Simulation summary

Crystal  Space group  System  Method  Remark  Result
NiSi2  Fm-3m  K migration by the vacancy mechanism, on Si's site, paired with a vacancy of Si, rich limits set by the pure elements or spontaneous vacancies, ignoring other compounds  RPBE on r2SCAN geometries  the same calculation in r2SCAN missed its lab check; diffusion in real samples may be far faster  activation energy of diffusion with equilibrium vacancies, Ni-rich 0.45 eV; activation energy of diffusion with equilibrium vacancies, Si-rich 0.92 eV
CH₃C(CH₂)CH₃* → CH₃C(CH)CH₃* + H* on the Mo/Si-terminated (110) surface of tetragonal MoSi₂  -  -  harmonic transition-state theory on RPBE//rev-vdW-DF2  the reactant is unbound in this method, so this means little  log₁₀ of the forward rate constant kf (s⁻¹) at 200 °C 7.9; log₁₀ of the forward rate constant kf (s⁻¹) at 300 °C 8.9; log₁₀ of the forward rate constant kf (s⁻¹) at 400 °C 9.6
hexagonal GaN  -  defect pair of a Cd-for-Ga substitution and a Cd-for-Ga substitution, charge +1, spin 3/2, about C1 symmetry, nucleus: Ga with 4 N at 1.94 Å, 3.86 Å from the atom with the most spin  PBEsol on HSE06 geometries  -  ⁶⁹Ga quadrupolar coupling constant CQ 6.39 MHz; Voronoi atomic spin population ρ 0.001 electrons
Pb₂ZrTiO₆  R3m, No. 160  Pd-for-Pb substitution, substitutional site 3a, coordination number 9 with O ligands, mean bond length at the site 2.77 Å  DD-RSH-CAM  a lower state may be missing  highest stable defect charge state 2 e; lowest stable charge state -2 e
MnCl2(10-14)  -  reaction Mn* + Cl* + H(Me2amd)(g) → Mn(Me2amd)* + HCl(g) (Me2amd = N,N'-dimethylacetamidinate) at a top Mn atom (originally bonded to 5 Cl), 1.58 nm² cell  r2SCAN+rVV10  not checked against measurements  ΔE of ligand uptake 0.45 eV
NiSi  Pnma, No. 62  random distribution of Mg on the Si sublattice, concentration 24% on the silicon sublattice, 12.0 per 100 sites overall  r2SCAN on PBEsol geometries  a cell changed shape, which a film might not allow  DOS at EF 0.30 states/(eV atom)
the reaction H2* → 2 H* on Al/Sc-terminated Al3Sc(111) precovered with 8.6 Cl per nm²  -  1.16 nm² cell  optB88-vdW//rev-vdW-DF2  not checked against measurements  ΔE of reaction with adsorbates at infinite separation -0.51 eV
ordered Hf₀.₅Zr₀.₅O₂  Pc, No. 7  defect pair of a Ti-for-Hf substitution and a C-for-O substitution, polar orthorhombic phase, Hf and Zr in alternate (001) planes, charge +1, spin 1/2, on the O site with 2 Hf and 1 Zr at a mean 2.11 Å, about C1 symmetry, nucleus: O with 2 Hf at 2.12 to 2.24 Å and 2 Zr at 2.15 to 2.24 Å, 4.75 Å from the atom with the most spin  HSE06  this charge is never the stable one  ¹⁷O isotropic hyperfine coupling constant -7.60 MHz; electron–nuclear dipolar coupling constant T for ¹⁷O (A∥ = A_iso + 2T) -1.36 MHz; quadrupolar coupling constant χ of oxygen-17 -1.46 MHz; EFG asymmetry parameter η 0.13; Voronoi atomic spin population ρ 0.009 electrons; local s-channel spin population (PAW-sphere projection) 0.001 electrons